{"compound": "bixbyite indium(III) oxide", "system": "magnesium–silicon complex (Mg_In–Si_In), charge 0, C1 symmetry, local vibrational mode: the 3rd highest of 6 found about its light atoms", "method": "RPBE at r²SCAN's lattice", "remark": "its lab check passed, but had no case like this; the structure may be metastable in r2SCAN; further local modes may be missing", "harmonic wavenumber ν̃ [1/cm]": 703}
{"compound": "Mg-doped antipolar orthorhombic Pbca Hf0.25Zr0.75O2 with 6.25% Mg on the cation sites and 3.12% charge-compensating O vacancies on the O sites", "system": "0 GPa, Zr23Hf7Mg2O62 quasirandom supercell, single configuration", "method": "HSE06 on r²SCAN+rVV10 geometries", "remark": "not checked against measurements", "theoretical Eg (counting any defect levels) [eV]": 5.35}
{"compound": "amorphous ternary oxide containing indium and gallium in a mole ratio of 2 to 1", "system": "In atom (bonded to 4 O; 3.99 Å from the defect) at an O vacancy (charge +2; the missing O was bonded to 3 In and 1 Ga; nearest metals In at 2.3 Å, Ga at 2.4 Å, In at 2.5 Å, In at 3.2 Å and Ga at 3.5 Å)", "method": "LAK on r²SCAN geometries", "remark": "such values missed their lab check, which had only other elements; a learned potential made the glass", "nuclear quadrupole interaction constant C_Q(¹¹⁵In) [MHz]": -205}
{"compound": "the gas-phase dissociation Hf(vinyl)(NMe2)3 → Hf(vinyl)(NMe2)2 + NMe2", "method": "B2GP-PLYP-D3(BJ)//ωB97X-D3(BJ)", "remark": "not checked against measurements", "bond dissociation energy at 0 K [eV]": 4.27}